## Ge(110) surface with its remaining dangling bonds terminated by H, reaction CH3* + H* → CH4(g) (recombinative desorption) at two bonded surface atoms (Ge-CH3 and Ge-H), 1.36 nm² cell
HSE06-D3(BJ)//r2SCAN+rVV10 results
remark: not checked against measurements; the surface rearranged as it relaxed
reaction energy (to the separated products): 1.02 eV
reaction energy (to the adsorbed products, before desorption): 0.81 eV
desorption energy of the gaseous product: 0.21 eV

## amorphous Si3N4 with 4.3 NH2 and 4.3 NH per nm², reaction N-H* + SiH3Me → N-SiH2Me* + H2 (SiH3Me = methylsilane), 1.16 nm² cell
ωB97M-V//r2SCAN+rVV10 results
remark: r2SCAN+rVV10 missed its lab check on barriers; its edge-sharing tetrahedra may be unusually reactive; one patch of a glass that a learned potential made; the slab has a lower form
activation barrier (from the adsorbed state): 1.66 eV
transition-state energy (relative to the separated reactants): 1.19 eV

## amorphous Ga-Zn-O with Ga:Zn = 1:1, O atom (bonded to 1 Ga and 3 Zn; 2.91 Å from the defect) at an O vacancy (charge +2; the missing O was bonded to 2 Ga and 2 Zn; nearest metals Ga at 1.8 Å, Ga at 2.4 Å, Zn at 2.5 Å, Zn at 2.8 Å and Zn at 2.8 Å)
DFT-r2SCAN results
remark: not checked against measurements; a learned potential made the glass; includes a lasting rearrangement of the glass; without the cell's charged background, about 0.2 eV higher per unit of positive charge; with the core hole its sign may differ
initial-state O 1s binding-energy shift (relative to its element's mean in the defect-free film): 0.33 eV
initial-state O 1s binding-energy shift (relative to the same atom without the defect): 0.13 eV

## electron-attachment-induced cleavage of vapor-phase IrOF2 into neutral IrF2 and the atomic oxygen anion
PBE0-D3(BJ)//ωB97X-D3(BJ) results
remark: not checked against measurements; includes a large, rough spin-orbit shift
thermochemical threshold energy at 0 K: 2.74 eV

## clean Cu(111), Cl atom (bonded to 3 Cu of the surface) of reacted SiMe2Cl2 (split into C2H6ClSi (on Cu) and Cl (on Cu)), coverage 1.14 per nm²
PBEsol ΔSCF on r2SCAN+rVV10 geometries results
remark: its lab check passed, but had no case like this; other products may be lower
core-level Cl 2p3/2 binding energy (from the Fermi level, calibrated to one measured line): 198.43 eV

## a-SiO2 with a low mass density, one NH3 molecule, at one cell's lowest site, centred 2.16 Å from the nearest atom of the undisturbed glass, closest contact N to Si 1.90 Å
r2SCAN on r2SCAN+rVV10 geometries results
remark: not checked against measurements; the glass is a bond-switching model
solution energy (from the free gas, negative if bound): -0.55 eV

## [MoO2(C3H3O4)2(H2O)] species in an aqueous medium, distorted octahedral, singlet, ligand bound by 3 carboxyl O, protonated at carboxyl O ×2; ligand, in any protonation state: malonate
ωB97M-V/SMD//B3LYP-D4 with no outer waters results
HOMO energy: -10.858 eV
LUMO energy (may be a diffuse state): -0.598 eV
continuum solvation energy: -148.8 kJ/mol
dipole moment: 13.62 D

## non-crystalline SiBCN with 8 atom % H (represented by Si28B24N54C8H10), one triplet O2 molecule, at one cell's bottleneck, in a ring of 5 Si, 4 B, 1 C and 8 N atoms, centred 1.67 Å from the nearest atom of the undisturbed glass, closest contact O to H 1.85 Å
r2SCAN+rVV10 results
remark: not checked against measurements; the glass is a bond-switching model; the search can miss sites where the gas takes an electron or reacts; for the intact gas, which may also react with the glass; another electronic state may be lower
barrier to permeation (highest point of the easiest path through the glass, relative to the free gas): 0.31 eV
barrier to diffusion (highest point of the easiest path through the glass, relative to the lowest site): 0.69 eV
zero-point correction to the barrier to permeation: 0.03 eV

## gas-phase dissociative electron attachment e⁻ + HfH(vinyl)3 → Hf(vinyl)3⁻ + H
PBE0-D3(BJ)//ωB97X-D3(BJ) results
remark: not checked against measurements
thermochemical threshold energy at 0 K: 2.91 eV

## monoclinic HfO2 [P21/c], Ni on Hf's site, charge -1, spin 1/2, about C1 symmetry, nucleus: O with 3 Hf at 2.13 to 2.30 Å and 1 Ni at 2.22 Å, 2.22 Å from the atom with the most spin
DFT-HSE06 results
remark: the ground state is unsure
principal ¹⁷O hyperfine value (smallest in size): -5.05 MHz
principal ¹⁷O hyperfine value (middle in size): -8.56 MHz
principal ¹⁷O hyperfine value (largest in size): -9.50 MHz
core-polarization part of the isotropic ¹⁷O hyperfine coupling: -1.70 MHz

## amorphous InGaZnO4 generated with a cooling rate of 3 K/ps, Zn atom (bonded to 4 O; 2.36 Å from the defect) at an O vacancy holding one H (charge +1; as H on metal; the missing O was bonded to 2 Ga and 1 Zn; nearest metals Ga at 1.8 Å, Ga at 2.0 Å, Zn at 2.7 Å, Zn at 2.9 Å and Zn at 3.2 Å)
DFT-r2SCAN results
remark: not checked against measurements; a learned potential made the glass; without the cell's charged background, about 0.2 eV higher per unit of positive charge; with the core hole its sign may differ
initial-state Zn 1s binding-energy shift (relative to its element's mean in the defect-free film): 0.04 eV
initial-state Zn 1s binding-energy shift (relative to the same atom without the defect): -0.27 eV

## gas-phase dissociation MoCpCl2⁺ → MoCl2⁺ + Cp
ωB97M-V//ωB97X-D3(BJ) results
remark: not checked against measurements
dissociation energy at 0 K: 5.14 eV

## MoS2 (5 ML, layer sequence AbA BcB AbA BcB AbA), sites lettered from the bottom, anions in capitals
r2SCAN+rVV10 results
remark: not checked against measurements
conduction band minimum relative to the vacuum above (at K): -4.388 eV
share of the conduction band minimum on layer 1 from the bottom: 0.00 %
share of the conduction band minimum on layer 2 from the bottom: 0.00 %
share of the conduction band minimum on layer 3 from the bottom: 100 %
share of the conduction band minimum on layer 4 from the bottom: 0.00 %
share of the conduction band minimum on layer 5 from the bottom: 0.00 %

## bare Ru(0001), reaction [C4H7O]* + Hf(NEtMe)4 → NEtMe* + [C4H7O]Hf(NEtMe)3* (Hf(NEtMe)4 = tetrakis(ethylmethylamido)hafnium) at a full inhibitor layer of butanal (bound by butanal → C4H7O* + ½ H2; 3.8 per nm²), 1.57 nm² cell
rev-vdW-DF2//r2SCAN+rVV10 results
remark: not checked against measurements; from a constrained structure, not a true saddle
transition-state energy (relative to the separated reactants): 1.47 eV
activation barrier (from the adsorbed state): 2.15 eV

## aluminium nitride [P63mc, hexagonal], ordered alloy with C substituting for 1 of 8 N atoms, wurtzite structure, neutral Al8N7C cell of symmetry Cm, in tension along [0001], other stresses relaxed
DFT-r2SCAN results
remark: the cell distorts with no load, and only one orientation of that was followed; on a coarse k-mesh that may miss the band edges
band gap (from the highest filled to the lowest empty level, so zero if the guest adds carriers, at r2SCAN's highest stress): 0.00 eV

## As-doped Si (Fd-3m, 3.12 at.% substitutional As, 1.5×10²¹ cm⁻³), periodic array of neutral dopants, at the undoped r2SCAN lattice, no spin-orbit coupling
HSE06 on r2SCAN geometries results
remark: not checked against measurements
Fermi level above the conduction band edge (undoped host with as many electrons in jellium): 0.363 eV

## hydroxylated monoclinic ZrO2(-111), with 4.5 bridging OH per nm², B atom (in B2H6; bonded to 4 H, and to Zr of the surface) of reacted B2H6 (rearranged), coverage 0.75 per nm²
HSE06 ΔSCF on r2SCAN+rVV10 geometries results
remark: not checked against measurements; other products may be lower
core-level B 1s binding-energy shift (relative to B bonded to 4 H and B in gaseous B2H6): -3.37 eV

## the Σ3 (112)[1-10] symmetric tilt grain boundary in CsCl-type IrAl
PBEsol + spin-orbit coupling + Landauer transport results
remark: the same calculation in r2SCAN missed its lab check on pure metals' clean boundaries
specific resistance: 2.99 fΩ m²
mean electron reflection probability: 48.0 %
Landauer conductance per area: 0.1606 ×10¹⁵ S/m²

## cyclo[CH(SiI3)CHCHCHCH] adsorbed on Si-terminated C49-TiSi2(021) (axes a < c < b)
r2SCAN+rVV10//rev-vdW-DF2 results
remark: the same calculation in rev-vdW-DF2 missed its lab check
adsorption energy (negative if bound): -1.53 eV
formation energy (against HI(g), SiH4(g), CH4(g) and H2(g)): 2.97 eV

## gas-phase dissociative ionization e⁻ + Co(NMe2)2 → Co(NMe2)⁺ + NMe2 + 2 e⁻
ωB97M-V//ωB97X-D3(BJ) results
remark: not checked against measurements
thermochemical threshold energy at 0 K: 9.59 eV

## one Au atom on free-standing graphene with a divacancy whose 4 rim atoms each carry one H, where it lands
r2SCAN+rVV10 results
remark: this method missed its lab check
distance from the sheet's mid-plane: 2.50 Å

## the reaction SiHCl3* → SiCl3* + H* on Si-terminated CoSi2(111) precovered with 9.0 Cl per nm², 1.12 nm² cell
r2SCAN+rVV10//rev-vdW-DF2 results
remark: the same calculation in rev-vdW-DF2 missed its lab check on clean surfaces' barriers; the barrier may be too high, as the path starts above the reactants' lowest state; the surface itself rearranges; the layer rearranges into a higher form than its reference, and a lower one may exist; may include a further rebuilding of the surface
energy of the transition state relative to the gas-phase reactant: 2.57 eV
energy of the transition state less that on the clean surface, both relative to the gas: 2.44 eV

## amorphous In-Ga-O with In:Ga = 2:1, Ga atom (bonded to 5 O at 1.90 to 2.04 Å), defect-free, quenched sample 2
DFT-r2SCAN results
remark: such values missed their lab check; a learned potential made the glass
quadrupole coupling C_Q of ⁷¹Ga: 19.1 MHz
field-gradient asymmetry η: 0.67

## attack of NH2O⁻ on Si(OH)3-CH2SiH3 (a cluster representing SiC or SiCO) with Si–C cleavage in water, 3 further explicit waters, etchant at 1 mol/L, associative path
ωB97M-V/C-PCM//B3LYP-D4 results
remark: this method missed its lab check
Gibbs energy of the reactant complex relative to the separated reactants (25 °C): -32.9 kJ/mol
Gibbs energy of the first transition state relative to the separated reactants (Si-O forms, 25 °C): 19.2 kJ/mol
Gibbs energy of the intermediate relative to the separated reactants (adduct, 25 °C): 6.1 kJ/mol
Gibbs energy of the second transition state relative to the separated reactants (Si-C breaks and H transfer, 25 °C): 92.0 kJ/mol
Gibbs energy of the product complex relative to the separated reactants (25 °C): -90.2 kJ/mol

## ScSi [Cmcm], interstitial Si
PBEsol + dilute-defect thermodynamics results
remark: not checked against measurements
effective formation energy at low temperature (stoichiometric crystal): 2.98 eV

## clean Rh(111), surface Rh atom (bonded to 9 Rh, and to N of the adsorbate; 0.1 Å above the adsorbate-free surface's top heavy atom; one of 2 alike) beside intact adsorbed SiH(NMe2)3, coverage 1.01 per nm²
PBEsol ΔSCF on r2SCAN+rVV10 geometries results
remark: its lab check passed, but had no case like this; partly dissociated, with a bond stretched by over 18%; at best metastable, as a reacted form is lower
core-level Rh 3d5/2 binding energy (from the Fermi level, calibrated to one measured line): 307.17 eV
core-level Rh 3d5/2 binding-energy shift (relative to the substrate's own line): -0.05 eV

## co-substituted antipolar Pbca-HfO2 with Sc at a cation fraction of 3.12% and F at an anion fraction of 1.56%, stress-free, one quasi-random Hf31ScO63F cell
DFT-r2SCAN results
remark: not checked against measurements
shortest edge of the pseudocubic cell: 5.006 Å
middle edge of the pseudocubic cell: 5.065 Å
longest edge of the pseudocubic cell: 5.228 Å

## wurtzite Al0.75Sc0.25N with B on 8.33% of the cation sites, (0001) film at +1% biaxial strain, one quasi-random Al32Sc12B4N48 cell, single domain
DFT-r2SCAN results
remark: the same calculation in r2SCAN+rVV10 missed its lab check
piezoelectric constant d33,f of a clamped film (along its normal): 10.90 pm/V

## Se-for-In substitution in a freestanding monolayer of InSe
r2SCAN+rVV10 results
remark: such values missed their lab check
transition level above valence band (0/-1): 0.97 eV
transition level below conduction band (0/-1): 1.10 eV
transition level relative to the vacuum level (0/-1): -5.30 eV
transition level above valence band (-1/-2): 2.52 eV
transition level below conduction band (-1/-2): -0.45 eV
transition level relative to the vacuum level (-1/-2): -3.75 eV

## face-centered cubic cobalt metal, Fe at a substitutional site
DFT-PBEsol results
local moment on the solute: 2.5 μB
change in the total moment from the defect: 0.8 μB

## diamond cubic elemental silicon [Fd-3m, cubic], interstitial H atom paired with an interstitial O atom, charge -1, Cs symmetry, local vibrational mode: the 4th highest of 5, a bend or wag of H across its bond to Si
DFT-r2SCAN results
isotope shift of the harmonic wavenumber (D in place of the defect's H): -216.7 cm-1
harmonic H/D wavenumber ratio (D in place of the defect's H): 1.380

## reaction Al(CH2CHCH2)(N(CH3)2)2* → Al(N(CH3)2)2* + CH2CHCH2* on Al/Co-terminated CoAl(110)
optB88-vdW//rev-vdW-DF2 results
remark: this method puts whole depositions too far uphill; the program warned about an electronic state
reaction energy (each species adsorbed separately): -0.12 eV